DFT results

Formula	Case	Theory	Remark	E(+3/+2) − Ev, m-HfO2 [eV]
O vacancy with added N near the interface of monoclinic HfO2(001) on amorphous SiO2	within non-crystalline SiO2, 0.6 Å from interface no. 1	r2SCAN	one site in one model; includes a wider rearrangement of the stack; its depth differs with its charge; the same calculation in HSE06 missed its lab check	0.57